First-principles data

formula; theory; result
Nb-for-S substitution in a freestanding 2H-phase WS₂ monolayer; rev-vdW-DF2; most stable charge state for E_F at midgap 0.00 e
Cr on W's site in free-standing monolayer 2H-WSe2; HSE06; "most stable charge state for E_F at midgap 0.00 e; q_max (stable charge states) 0.00 e; most negative stable charge state -1 e"
substitutional defect (NH)_S in an unsupported 2H-MoS₂ monolayer; dielectric-dependent range-separated hybrid r2SCAN; "most stable charge state for E_F at midgap 0.00 e; only stable defect charge 0.00 e"